When the gas-phase dissociation Al(CH2SiMe3)Cl2⁺ (rearranged) → Al(CH2SiMe3)Cl⁺ (rearranged) + Cl is calculated with ωB97M-V//ωB97X-D3(BJ) (remark: not checked against measurements), the dissociation energy at 0 K is 2.28 eV.
We ran ωB97M-V//ωB97X-D3(BJ) on the gas-phase dissociation SeMe(SiH3)⁻ (in loosely held pieces) → SeMe + SiH3⁻ (remark: not checked against measurements) and found that its dissociation energy at 0 K is 1.69 eV.
When the unimolecular decomposition MoO2Cl(OH)⁻ → OH + MoO2Cl⁻ in vacuum is calculated with ωB97M-V//ωB97X-D3(BJ) (remark: not checked against measurements; a ground state's spin is unsure), the dissociation energy at 0 K is 4.16 eV.
We ran ωB97M-V//ωB97X-D3(BJ) on removal of one neutral oxygen atom from gaseous SOBr2⁻ to leave SBr2⁻ (remark: not checked against measurements) and found that its dissociation energy at 0 K is 4.67 eV.
When the reaction SiH(OSiH3)⁺(g) → SiH⁺(g) + SiH3O(g) is calculated with ωB97M-V//ωB97X-D3(BJ) (remark: not checked against measurements), the dissociation energy at 0 K is 4.66 eV.
When the gas-phase dissociation IrCp2⁻ → IrCp + Cp⁻ is calculated with ωB97M-V//ωB97X-D3(BJ) (remark: not checked against measurements), the dissociation energy at 0 K is 3.17 eV.
We ran ωB97M-V//ωB97X-D3(BJ) on the gas-phase dissociation InH(OMe)2⁺ (rearranged) → In(OMe)2 + H⁺ (remark: not checked against measurements) and found that its dissociation energy at 0 K is 8.14 eV.
When loss of Cl⁺ from gas-phase SbCl2(SH)⁺ leaving neutral SbCl(SH) is calculated with ωB97M-V//ωB97X-D3(BJ) (remark: not checked against measurements), the dissociation energy at 0 K is 6.70 eV.
When H loss from CHCl2Br⁺ to give CCl2Br⁺ in the gas phase is calculated with ωB97M-V//ωB97X-D3(BJ) (remark: not checked against measurements), the dissociation energy at 0 K is 1.34 eV.
We ran ωB97M-V//ωB97X-D3(BJ) on the unimolecular decomposition LaO(OH)⁻ → OH + LaO⁻ in vacuum (remark: not checked against measurements) and found that its dissociation energy at 0 K is 4.36 eV.
When removal of one neutral fluorine atom from gaseous WF5(NH2)⁻ to leave WF4(NH2)⁻ is calculated with ωB97M-V//ωB97X-D3(BJ) (remark: not checked against measurements), the dissociation energy at 0 K is 5.47 eV.
When the gas-phase dissociation Ge(OAc)2⁻ (rearranged) → Ge(OAc)⁻ (rearranged) + OAc is calculated with ωB97M-V//ωB97X-D3(BJ) (remark: not checked against measurements), the dissociation energy at 0 K is 4.21 eV.